{"formula": "zincblende GaAs", "case": "Te–H complex (Te_As–H_i), charge 0, C3v symmetry", "xc": "r2SCAN", "bond length H-Ga (at the defect, 64-site cell, one k-point) [Å]": 1.610, "net spin moment [μB]": 0}